| compound | symmetry | method | E_form [eV atom⁻¹] |
|---|---|---|---|
| SbAs3Ta4O16 | P2, #3 | MACE-MPA-0 (machine-learned potential) | -2.33 |